Calculated properties

O vacancy with added NH near the interface of amorphous Al$_{2}$O$_{3}$ on amorphous InGaZnO$_{4}$, at a depth of 6.4 Å in amorphous InGaZnO$_{4}$ from interface 1 / hybrid DFT (HSE06) (remark: one site in one model; the passivant doesn't stay bonded at the defect; its depth differs with its charge) / Hirshfeld spin population of the most spin-polarized atom, N, charge state +3 0.45 μB